Computed values

| compound | space group | theory | result |
|---|---|---|---|
| monoclinic C2H3AgClN | P21/m | HSE06+D3(BJ) | softest optical mode frequency at q = 0 (negative if unstable) 21.62 cm-1 |
| rhombohedral Sn2Pb5S5Se2 | R3m | HSE06 | calculated band-gap energy 0.43 eV |